First-principles data

Task: estimate the one-shot HSE06 on r2SCAN+rVV10 orbitals and geometries result for an unsupported 8-cation-layer (011) slab cleaved from ferroelectric o-ZrO$_2$ (Pca21) (polar axis c, 1×2 cell, with 3 × (OH⁻ added on the positive face and H⁺ added on the negative face) per 76 Å² cell) (remark: not checked against measurements; includes the effect of the field from its faces' net charge; the bare film is only metastable; it may have no barrier to the lower form; only metastable).
Answer: total-energy change per pair of compensating surface charges, relative to the bare film, with H$_2$O consumed (negative if favored) -2.126 eV

Task: estimate the one-shot HSE06 on r2SCAN+rVV10 orbitals and geometries result for a free-standing (100) film of 8 cation layers cut from tetragonal (P42/nmc) Hf0.5Zr0.5O2 (indexed on a 3.6 × 3.6 × 5.2 Å cell, Hf and Zr in alternate planes, with 3 × (O replaced by 2 F) on each face per 37 Å² cell) (remark: not checked against measurements; the bare film is only metastable; it may have no barrier to the lower form; only metastable).
Answer: surface reaction energy for HF on the bare film, per O swapped for 2 F with H$_2$O eliminated (negative if downhill) -1.826 eV and change in ionization potential relative to the bare film (from the bulk VBM, averaged over both surfaces) 2.72 eV